DFT results

Calculations on Ir$_3$Te$_2$ (#155) with SCAN yield a density of states within about 0.2 eV of the Fermi level of 0.657 states/eV per atom.